compound & case & method & remark & segregation energy from the ninth atomic layer to the sixth atomic layer (negative if favourable) [eV] & segregation energy from the ninth atomic layer to the top atomic layer, with that site's Br gone to the gas as ½ Br2 (negative if favourable) [eV] \\
\hline
Br/Si(001)-(2×1) & neutral Sb atom on Si's site, surface supercell of 2.36 nm² & r2SCAN+rVV10 & this method missed its lab check & 0.00 & 0.03 \\